Task: estimate the N12 result for orthorhombic Bi₃SbS₆ [Cmc2₁].
Answer: mean electronic relative permittivity 10.78 and long-wavelength refractive index (mean over directions) 3.283